[r2SCAN] intermetallic Mg2Pt2In (P4/mbm, #127): real part of the dielectric function at 633 nm = -18, Im(ε) at 633 nm = 17